DFT results

TiN (100), bare, reaction [CH3O]* + Mo(PhEt)2 → [CH3O]Mo(PhEt)* + PhEt (Mo(PhEt)2 = bis(ethylbenzene)molybdenum) at a full inhibitor layer of trimethoxy(propyl)silane (bound by Si(nPr)(OMe)3 → SiC5H13O2* + CH3O*; 1.7 per nm²), at a gas pressure of 10 Pa, in a 1.78 nm² simulation cell | transition-state theory on optB88-vdW//r2SCAN+rVV10 (remark: not checked against measurements; no saddle was found; the products lie above the transition state; with estimated vibrations) | log10(r_net / s⁻¹) per site at 150 °C, competing reactions neglected -12.6 | log10(r_net / s⁻¹) per site at 250 °C, competing reactions neglected -10.5 | log10(r_net / s⁻¹) per site at 350 °C, competing reactions neglected -9.0
an isolated pair of neutral Re and Bi atoms, lowest electronic state found, relative to the separate atoms | scalar-relativistic ωB97M-V (remark: not checked against measurements) | pair interaction energy at an interatomic distance of 0.45 Å 8140.0 eV | pair interaction energy at an interatomic distance of 0.5 Å 5646.3 eV | pair interaction energy at an interatomic distance of 0.6 Å 2935.2 eV | pair interaction energy at an interatomic distance of 0.7 Å 1644.6 eV | pair interaction energy at an interatomic distance of 0.8 Å 963.5 eV | pair interaction energy at an interatomic distance of 0.9 Å 585.7 eV
indium zinc oxide (amorphous, 2 In per 1 Zn), O atom (bonded to 5 In at 2.23 to 2.43 Å), quenched structure 2, no defects | LAK on r2SCAN geometries (remark: such values missed their lab check; a learned potential made the glass) | C_Q(¹⁷O) 2.75 MHz
hydrogenated amorphous silicon carbonitride (SiCN:H) with 21% H (modelled as Si46N32C26H28), reaction Si-N + NH3 → Si-NH2 + H-N of one molecule with one Si-N bond, mean over 3 typical bonds | rev-vdW-DF2 on r2SCAN+rVV10 geometries (remark: barely checked against measurements; the glass is a bond-switching model; this glass's gap and easiest reactions may be those of defects; probably about 0.2 eV too low, to judge by coupled cluster on molecules; many such bonds gave no path; at some sites the attacked bond doesn't fully break; at some sites the search may have missed a lower form; at some sites a higher saddle may lie on the way) | relative TS energy ΔETS (w.r.t. the gas-phase reactant and guest-free glass) 2.64 eV
Mo (Im-3m), unsupported (111) film with a thickness of 0.73 nm, made, thickness of 8 atomic planes | PBEsol on rescaled r2SCAN geometries (remark: this method missed its lab check on elements' work functions) | electron work function 4.19 eV
gaseous Pt(OAc)2, name: bis(acetato)platinum | ωB97M-V//ωB97X-D3(BJ) (remark: not checked against measurements; spin-contaminated) | vertical electron detachment energy of the anion 3.39 eV
reaction H2O* → OH* + H* on Si-terminated CoSi2(111) precovered with 5.4 SiCl per nm², surface cell area 1.12 nm² | RPBE//rev-vdW-DF2 (remark: not checked against measurements) | ΔE of reaction with adsorbates at infinite separation -0.41 eV
bare Cu(111) surface, reaction [C2F3O2]* + HfCp(NMe2)3 → NMe2* + [C2F3O2]Hf(C5H5)(NMe2)2* (HfCp(NMe2)3 = (cyclopentadienyl)tris(dimethylamido)hafnium) at a full inhibitor layer of CF3COOH (bound by CF3COOH → C2O2F3* + ½ H2; 6.1 per nm²), 1.48 nm² supercell | r2SCAN+rVV10 (remark: a surface atom is drawn up, over an unknown barrier; an unconfirmed saddle; its electronic state is in doubt) | Bader charge on the reacting Cu atom in the transition state 0.82 e | Bader charge on the reacting O atom in the transition state -1.25 e | Bader charge on the reacting Hf atom in the transition state 2.40 e | Bader charge on the reacting N atom in the transition state -1.02 e
polar orthorhombic (Pca21) ZrO2 with Y on 6.25% of the cation sites and compensating vacancies on 1.56% of the O sites, (001) thin film, in-plane biaxial strain +1%, one Zr30Y2O63 quasirandom supercell, homogeneous ferroelectric switching along the Pbcm path in which O²⁻ penetrates the cation planes | LDA (remark: the same calculation in r2SCAN+rVV10 missed its lab check; real films switch at far lower fields) | intrinsic coercive field for forward switching, from the steepest slope of the energy path 15.7 MV/cm | Ec,int from the path's maximum slope, backward direction 14.8 MV/cm
polar orthorhombic (Pca21) HfO2 with Ta on 12.5% of the cation sites and N on 6.25% of the anion sites, zero external stress, one Hf28Ta4O60N4 SQS supercell, one domain, index 1 for the long axis and 3 for the polar axis, pointing along P relative to fluorite | HSE06 (remark: not checked against measurements) | piezoelectric stress coefficient e33 -1.16 C/m2 | piezoelectric stress coefficient e31 -2.21 C/m2 | piezoelectric stress coefficient e32 -1.52 C/m2 | piezoelectric stress coefficient e15 -0.41 C/m2 | piezoelectric stress coefficient e24 0.60 C/m2
gas-phase dissociative electron attachment e⁻ + TMDSO → CH3SiH(O)CH3⁻ + SiHMe2, parent molecule: 1,1,3,3-tetramethyldisiloxane | PBE0-D3(BJ)//ωB97X-D3(BJ) (remark: not checked against measurements) | thermochemical threshold at 0 K 2.64 eV
gas-phase ligand exchange Rh(acac)3 + AlH3 → RhH(acac)2 + AlH2(acac), acac: acetylacetonate | transition-state theory with Eckart tunneling on PBE0-D3(BJ)//ωB97X-D3(BJ) (remark: not checked against measurements) | base-10 logarithm of the limiting high-pressure rate constant k∞ in cm³ molecule⁻¹ s⁻¹ at 100 °C -18.5 | base-10 logarithm of the limiting high-pressure rate constant k∞ in cm³ molecule⁻¹ s⁻¹ at 200 °C -17.3 | base-10 logarithm of the limiting high-pressure rate constant k∞ in cm³ molecule⁻¹ s⁻¹ at 300 °C -16.5 | base-10 logarithm of the limiting high-pressure rate constant k∞ in cm³ molecule⁻¹ s⁻¹ at 400 °C -15.9
isolated neutral As–W diatomic system, spin-polarized (unrestricted), lowest state found | scalar-relativistic r2SCAN | ⟨S**2⟩ at r = 0.35 Å 0.75 | ⟨S**2⟩ at r = 0.4 Å 0.75 | ⟨S**2⟩ at r = 0.45 Å 0.76 | ⟨S**2⟩ at r = 0.5 Å 0.75 | ⟨S**2⟩ at r = 0.6 Å 0.75 | ⟨S**2⟩ at r = 0.7 Å 0.75
gas-phase reaction Ir(hfac)(C2H4)2 + NH3 → Ir(NH2)(C2H4)2 + Hhfac, hfac: hexafluoroacetylacetonato | ωB97M(2)//PBE0-D3(BJ) (remark: not checked against measurements) | enthalpy of reaction at 298 K 193.1 kJ mol⁻¹
amorphous In-Ga oxide (In:Ga = 3:1), O atom (bonded to 1 In and 2 Ga; 3.51 Å from the defect) at interstitial H (charge +1; as a hydroxyl; nearest metals Ga at 2.5 Å, In at 2.7 Å, Ga at 2.9 Å, Ga at 3.2 Å and In at 3.2 Å) | r²SCAN (remark: not checked against measurements; a learned potential made the glass; without the cell's charged background, about 0.2 eV higher per unit of positive charge; with the core hole its sign may differ) | O 1s binding energy shift in the initial-state approximation, relative to the O mean in the pristine film -0.07 eV | initial-state oxygen 1s core-electron binding energy minus that of the same atom without the defect 0.14 eV
bismuth- and tantalum-doped TiO2 anatase (1 Bi and 1 Ta in place of titanium in 8 formula units), lowest-energy configuration found, zero stress, space group P1, axes of the ideal anatase cell with a ≤ b | PBEsol (remark: the same calculation in r2SCAN+rVV10 missed its lab check; the cell is polar, so this may be a frozen ferroelectric's response) | soft phonon frequency for polarization along a 126 1/cm | b-axis soft-mode frequency 237 1/cm | ω_soft (E ∥ c) 223 1/cm | a-axis soft-mode contribution normalized to the a-axis ionic dielectric constant 0.14 | proportion of the ionic dielectric response along b arising from the soft phonon 0.10 | c-axis soft-mode contribution normalized to the c-axis ionic dielectric constant 0.11
bare (010) surface of NiSi (space group Pnma, b < a and b < c), surface Ni atom (bonded to 4 Si, and to Si of the adsorbate; level with the adsorbate-free surface's top heavy atom) beside reacted SiCl2 (split into ClSi (on Ni and Si) and Cl (on Si)), at a coverage of 0.89/nm² | PBEsol ΔSCF on r2SCAN+rVV10 geometries (remark: its lab check passed, but had no case like this; the thin slab distorts; the surface is metastable, as it has a lower form; its calibration, in a metal, may not carry over; other products may be lower) | binding energy of the Ni 2p3/2 photoemission line (zero at the Fermi level, calibrated using one measured line) 853.24 eV
reaction Ni(tmeda)Cl2* → Ni(CH3N(CH3)CH2CHN(CH3)CH3)Cl2* + H* on Al/Ni-terminated NiAl(110) precovered with 12.2 Al per nm², 1.64 nm² cell, tmeda: tetramethylethylenediamine | rev-vdW-DF2 (remark: this method missed its lab check on clean surfaces' barriers; an adsorbed state may be short-lived; it may split as it lands; the surface itself rearranges; only an estimate, as no saddle converged) | activation barrier relative to the adsorbed reactant 0.85 eV
O vacancy with added H and F near the a-Al2O3/a-InGaZnO4 interface, 0.4 Å into the a-Al2O3 from interface 2 | TASK (remark: one site in one model; includes a wider rearrangement of the stack; the same calculation in HSE06 missed its lab check) | defect level (+2/0) above EV of a-InGaZnO4 1.94 eV
InGaZnO4 (amorphous, quench rate = 3 K/ps), O atom (neighbours Ga at 1.87 Å (which has 4 O), Ga at 1.95 Å (5 O), In at 2.14 Å (5 O); 2.82 Å from the defect) at an O vacancy (charge +1; the missing O was bonded to 2 In and 1 Zn; nearest metals In at 2.0 Å, In at 2.1 Å, Zn at 2.1 Å, Ga at 2.9 Å and Zn at 3.4 Å) | r²SCAN (remark: a learned potential made the glass; this form is never the stable one in HSE06) | integrated s spin density within the atom's PAW sphere 0.009 electrons | spin-up minus spin-down p occupancy of the atom's PAW sphere 0.071 electrons
reaction SiF2BrI(g) + e⁻ → SiFBrI⁺(g) + F⁻(g) + e⁻ | CCSD(T)//ωB97X-D3(BJ) (remark: not checked against measurements) | thermochemical threshold at 0 K 10.93 eV
indium gallium oxide (amorphous, 2 In per 1 Ga), O atom (bonded to 2 In and 1 Ga at 1.85 to 2.15 Å) (the higher in coupling of 2 such), quenched structure 2, no defects | LAK on r2SCAN geometries (remark: such values missed their lab check; a learned potential made the glass) | C_Q(¹⁷O) 5.62 MHz
gas-phase reaction [RhCl(CO)2]2 → 2 RhCl(CO)2 | CCSD(T)//PBE0-D3(BJ) (remark: not checked against measurements) | ΔH_298K of dissociation 252.6 kJ mol⁻¹
interstitial Ga atom in amorphous SiOC with 9% C and no H, averaged over cells with only the lowest-energy site of each counted | r2SCAN+rVV10 on r2SCAN geometries (remark: not checked against measurements; the glass is a bond-switching model; charge or spin leaves the guest in some cells) | trap level Et − Ev (2+/+) 0.34 eV